Calculated properties

diamond cubic Si in Fd-3m, interstitial Sc, in its lowest form at each charge | hybrid DFT (HSE06) | relaxation volume in charge state +3 with the Fermi level at the valence band maximum: 17.9 Å3 | relaxation volume in charge state +3 with the Fermi level at the conduction band minimum: 9.4 Å3 | dΔE_f/dε for (001) in-plane biaxial strain (positive in tension), q = +3, εF = 0 at the VBM: -138 meV/% | dE_f/dε (uniaxial stress ∥ [110], tensile ε > 0, q = +3, EF = E_VBM): -65 meV/%